Computed values

Compound  Space group  Theory  Volume per atom [Å3/atom]
orthorhombic ordered Ta<sub>0.5</sub>Nb<sub>0.5</sub>  Cmme  HSE  18.0
Al4BP5  R3m  GGA-PBEsol  18.7